decomposition SiH₂CH₂CHCH₂* → SiHCH₂CHCH₂* + H* over MnP-structured RhSi (011), Si termination, axes b < a < c by RPBE//rev-vdW-DF2 (remark: not checked against measurements) -> reaction energy (each species adsorbed separately) -0.34 eV
reaction MoHCp2* → MoH(Cp)* + (Cp)* on Si-terminated Mo3Si(110) by rev-vdW-DF2 (remark: this method puts whole depositions too far uphill) -> reaction energy (each species adsorbed separately) -1.16 eV
Al(N(CH₃)₂)(acac)* → Al(N(CH₃)₂)* + acac* on Al/Rh-terminated RhAl(110), acac: acetylacetonate by rev-vdW-DF2 (remark: this method puts whole depositions too far uphill) -> reaction energy (each species adsorbed separately) 1.17 eV
the reaction MoO(NH3)Cl2* → MoO(NH3)Cl* + Cl* on Mo/N-terminated β-Mo2N(001) by rev-vdW-DF2 (remark: this method puts whole depositions too far uphill) -> reaction energy (each species adsorbed separately) -0.38 eV